ωB97X-D3(BJ) predicts that gaseous SeCl(OtBu)⁻ (doublet, anion of: (tert-butoxo)chloroselenium) has a distance between the selenium and chlorine atoms of 2.636 Å, a distance between the selenium and oxygen atoms of 1.871 Å and a Cl–Se–O valence angle of 161 °.